Computed values

RPBE gives perfect face-centred cubic Cu (T = 0 K, pulled ⊥ (551̄), fixed transverse lattice, no shear, minimal cell (no slip possible), σ > 0 in tension) a σn at ε = 0% of 0.1 GPa, a σn at ε = 3% of 4.8 GPa, a σn at ε = 6% of 8.5 GPa, a σn at ε = 9% of 11.4 GPa, a σn at ε = 12% of 13.5 GPa and a σn at ε = 15% of 14.7 GPa.
PBEsol gives anatase TiO2 with 1 Y for Ti and 1 V for Ti in 16 formula units (lowest arrangement found, stress-free, space group P1, the ideal anatase cell's axes a ≤ b) (remark: not checked against measurements; includes local shifts around the defects) an average polar shift of Ti in the a direction of 0.004 Å, a mean polar off-centring of titanium along the b axis of 0.015 Å and an average polar displacement of Ti along c of 0.032 Å.
ωB97M-V/SMD//B3LYP-D4 gives the aqueous cleavage of the Zn-O bond of Zn(OH)(H2O)2-OSn(OH)3 (a cluster model of an oxide of In, Ga, Zn or Sn, such as IGZO or ITO) by HF with H3O⁺ (microsolvated by 3 additional H2O, c(preassociated etchant) = 1 mol/L, entering ligand first adds to the metal center) (remark: this method missed its lab check; the metal has fewer neighbors than in many solids, so may react far more easily than its film; the metal may hold too few waters; ωB97M-V's barriers on metals are below measured ones; forms with a further bridge, which can be much lower, were left out) a Gibbs free energy of activation ΔG‡ at 25 °C for the greatest climb from the reactants or any previously reached minimum of 45.3 kJ mol⁻¹ and a per-bond log10 TST rate (rate in s⁻¹) for 1 M preassociated etchant at T = 25 °C of 4.9.
r²SCAN predicts that an O atom (neighbours Ga at 1.83 Å (which has 4 O), Ga at 1.90 Å (4 O), Ga at 2.12 Å (4 O); 2.57 Å from the defect) at interstitial H (charge -1; as H on metal; nearest metals Ga at 1.5 Å, Zn at 2.1 Å, Ga at 2.7 Å, Zn at 2.9 Å and Ga at 3.1 Å) in amorphous Ga-Zn-O with Ga:Zn = 1:1 (remark: such values missed their lab check; a learned potential made the glass; usually not the lowest form at this charge; includes a lasting rearrangement of the glass) has a C_Q (e²qQ/h) of ¹⁷O of 5.48 MHz and an EFG asymmetry parameter η of 0.40.
optB88-vdW on rev-vdW-DF2 geometries gives an ordered monolayer of the phosphonic acid C4H11O3P (R-PO(OH)2 → RPO3H* + H*, R = butyl, H* on a surface anion) on bare β-Ga2O3(010) (1.46 molecules per nm², 1 per cell) (remark: not checked against measurements; the uncoated surface has a lower, rebuilt form; protons moved, so the layer isn't quite the equation's product) an energy change per molecule on reaction of the gas with the uncoated surface (negative if energy is released) of -4.78 eV.
RPBE ΔSCF on r²SCAN+rVV10 geometries predicts that a C atom (bonded to 2 H and 2 C; C-C 1.51 to 1.52 Å) of intact adsorbed BuNH2 on clean W(110) (surface coverage 0.88 nm⁻²) (remark: not checked against measurements) has a core-level C 1s binding-energy shift (relative to C bonded to 2 H and 2 C in gaseous BuNH2, 1.52 and 1.53 Å from its heavy neighbours, after adding the adsorbate-free surface's work function) of -0.76 eV.
rev-vdW-DF2 gives COOH adsorbed on the Ir(211) surface with 1.6 preadsorbed acetylacetonate ligands per nm² (1.82 nm² cell, acac: acetylacetonate) (remark: the layer has a lower arrangement that the search missed; the search may have missed a lower arrangement of the layer) a shortest interfacial O–Ir bond, adsorbate O to surface Ir of 2.15 Å, a shortest interfacial C–Ir bond, adsorbate C to surface Ir of 1.98 Å, a longest O-C bond length in the adsorbate of 1.34 Å and an O–H bond length in the adsorbate of 0.98 Å.
r²SCAN ΔSCF gives an In atom (neighbours O at 2.06, 2.12, 2.12, 2.14 and 2.18 Å; nearest metal Zn at 3.02 Å) in non-crystalline In–Ga–Zn oxide with [In]:[Ga]:[Zn] = 3:1:1 (non-defective cell, melt-quench realization 6) (remark: not checked against measurements; a learned potential made the glass) a ΔEB(In 3d) with respect to the pristine-film In average of -0.06 eV.
r²SCAN on r²SCAN+rVV10 geometries predicts that a freestanding (001)-oriented rutile GeO₂ (P42/mnm) film 10 cation layers thick ((2×2) surface cell of 78 Å², 4 HF adsorbed per side) (remark: not checked against measurements) has a specific surface energy (mean of both faces, relative to the crystal and free HF at 0 K) of 0.4 J/m^2, a 0 K formation energy E_f relative to bulk rutile (P42/mnm) and HF(g) of 95.3 meV per cation and a binding energy per adsorbed HF relative to the pristine film (negative for favorable binding) of -2.311 eV.
DD-PBE0 on HSE06 geometries gives a B_N center in BN (space group F4̄3m, no. 216) (charge +3, spin 1/2, about C1 symmetry, nucleus: B with 3 N at 1.48 to 1.60 Å and 1 B at 1.67 Å, 1.67 Å from the atom with the most spin) (remark: this charge is never the stable one; the sign means little, as η is near 1) a ¹¹B quadrupolar coupling constant CQ of 1.73 MHz.
r²SCAN with half a core hole predicts that an O atom (neighbours Ga at 1.90 Å (which has 4 O), Ga at 1.91 Å (4 O), Zn at 2.11 Å (5 O), In at 2.27 Å (5 O)) in a-InGaZnO₄ (cooling rate 270 K/ps) (sample 7, generated by quenching, no defect introduced, smeared by 1 eV, energy axis anchored to the peak position measured for ZnO) (remark: not checked against measurements; a learned potential made the glass) has an O K-edge absorption cross section at the 1st of 3 peaks of 0.92 Mb, an O K-edge XAS peak cross-section (peak 2 of 3) of 1.15 Mb and an O K-edge absorption cross section at the 3rd of 3 peaks of 1.33 Mb.
r²SCAN gives the 12 non-hydroxyl O atoms (those within 4 Å of the defect) at interstitial H (charge +1; as a hydroxyl; nearest metals Ga at 2.3 Å, In at 2.6 Å, In at 2.7 Å, In at 2.9 Å and In at 2.9 Å) in non-crystalline In–Ga–Zn oxide with [In]:[Ga]:[Zn] = 2:3:1 (remark: not checked against measurements; a learned potential made the glass; without the cell's charged background, about 0.2 eV higher per unit of positive charge) an average initial-state O 1s BE shift vs. the same atoms in the defect-free cell of 0.09 eV.